{"compound": "tolbachite (CuCl2)", "space_group": "C2/m", "system": "sheet, 3 layers", "method": "r2SCAN+D3(BJ)", "mean distance to the nearest neighbour [Å]": 2.277, "height between the outermost atoms [Å]": 14.20, "mean spacing of the layers [Å]": 5.733}